DFT results

| Crystal | Symmetry | System | Functional | Remark | Substitutional energy [eV] |
|---|---|---|---|---|---|
| hexagonal Sc₃CoIn | P6₃/mmc | Fe atom occupying a Co lattice site (Fe_Co), 1 in 6 | LDA | doubtful: it includes the strain energy of another functional's geometry | 0.5 |